Calculated properties

Calculations on the gas-phase conversion of GeCl₃OCH₃ to GeCl₂(OCH₃)₂ via protonolysis by CH₃OH with release of HCl with PBE0-D3(BJ)//ωB97X-D3(BJ) yield a ΔH_rxn at 298 K of 23.6 kJ mol⁻¹.
Calculations on the gas-phase ligand exchange Ga(CH3)3 + Si(CH3)3(N(CH3)2) → Ga(N(CH3)2)(CH3)2 + Si(CH3)4 with r²SCAN-D4//ωB97X-D3(BJ) (remark: not checked against measurements) yield a ΔH_rxn at 298 K of -16.0 kJ mol⁻¹.
Calculations on the gas-phase ligand exchange Rh(hfac)(CO)2 + BH3 → RhH(CO)2 + BH2OC(CF3)(CHC(CF3)(O)) (hfac: hexafluoroacetylacetonate) with PBE0-D3(BJ)//ωB97X-D3(BJ) (remark: not checked against measurements) yield a ΔH_rxn at 298 K of -3.1 kJ mol⁻¹.
Calculations on the gas-phase protolysis WOCl3I + HI → WOCl2I2 + HCl with PBE0-D3(BJ)//ωB97X-D3(BJ) (remark: the same calculation in ωB97M-V missed its lab check on transition metals' reaction enthalpies) yield a ΔH_rxn at 298 K of 3.3 kJ mol⁻¹.
With r²SCAN-D4//ωB97X-D3(BJ), we obtain for gas-phase protolytic ligand exchange between RhCl(PF₃)₂ and (CH₃)₂NNH₂ forming Rh(CH₃N(CH₃)NH)(PF₃)₂ and HCl (remark: the same calculation in ωB97M-V missed its lab check on transition metals' reaction enthalpies) a ΔH_rxn at 298 K of -27.3 kJ mol⁻¹.
With ωB97M-V//ωB97X-D3(BJ), we obtain for the gas-phase ligand exchange BHBr₂ + BH₃ → BH₂Br + BH₂Br (remark: not checked against measurements) a ΔH_rxn at 298 K of -11.9 kJ mol⁻¹, a free enthalpy of reaction Δ_rG at 100 °C and 1 bar of -16.5 kJ mol⁻¹, a free enthalpy of reaction Δ_rG at 200 °C and 1 bar of -17.7 kJ mol⁻¹, a free enthalpy of reaction Δ_rG at 300 °C and 1 bar of -18.8 kJ mol⁻¹ and a free enthalpy of reaction Δ_rG at 400 °C and 1 bar of -19.9 kJ mol⁻¹.
Calculations on the gas-phase conversion of SnCl₃I to SnCl₂I₂ via protonolysis by HI with release of HCl with PBE0-D3(BJ)//ωB97X-D3(BJ) yield a ΔH_rxn at 298 K of -25.5 kJ mol⁻¹.
Calculations on the gas-phase protolysis ScCp2Cl + HCOOH → Sc(HCOO)Cp2 + HCl with ωB97M-V//ωB97X-D3(BJ) (remark: this method missed its lab check on transition metals' reaction enthalpies) yield a ΔH_rxn at 298 K of -31.7 kJ mol⁻¹, a free enthalpy of reaction Δ_rG at 100 °C and 1 bar of -15.9 kJ mol⁻¹, a free enthalpy of reaction Δ_rG at 200 °C and 1 bar of -12.0 kJ mol⁻¹, a free enthalpy of reaction Δ_rG at 300 °C and 1 bar of -8.3 kJ mol⁻¹ and a free enthalpy of reaction Δ_rG at 400 °C and 1 bar of -4.8 kJ mol⁻¹.
With CCSD(T)//ωB97X-D3(BJ), we obtain for the gas-phase protolysis Pt(CH2CHCH2)2 + CH3C(O)OH → Pt(CH2CHCH2)(CH3C(O)O) + CH3CHCH2 (remark: the same calculation in ωB97M-V missed its lab check on transition metals' reaction enthalpies) a ΔH_rxn at 298 K of -7.1 kJ mol⁻¹.
Calculations on the gas-phase ligand exchange MoCp2Cl2 + Si2H6 → MoHCp2Cl + SiH3SiH2Cl with ωB97M-V//ωB97X-D3(BJ) (remark: not checked against measurements) yield a ΔH_rxn at 298 K of -38.6 kJ mol⁻¹, a free enthalpy of reaction Δ_rG at 100 °C and 1 bar of -40.8 kJ mol⁻¹, a free enthalpy of reaction Δ_rG at 200 °C and 1 bar of -41.2 kJ mol⁻¹, a free enthalpy of reaction Δ_rG at 300 °C and 1 bar of -41.4 kJ mol⁻¹ and a free enthalpy of reaction Δ_rG at 400 °C and 1 bar of -41.7 kJ mol⁻¹.
Calculations on the gas-phase protolysis MoH(CH3O)Cp2 + CH3OH → Mo(CH3O)2Cp2 + H2 with PW6B95-D3(BJ)//ωB97X-D3(BJ) (remark: the same calculation in ωB97M-V missed its lab check on transition metals' reaction enthalpies) yield a ΔH_rxn at 298 K of 12.2 kJ mol⁻¹.
With r²SCAN-D4//ωB97X-D3(BJ), we obtain for the gas-phase conversion of Zr(CH₃O)₃Cl to Zr(CH₃O)₄ via protonolysis by CH₃OH with release of HCl (remark: the same calculation in ωB97M-V missed its lab check on transition metals' reaction enthalpies) a ΔH_rxn at 298 K of 38.5 kJ mol⁻¹.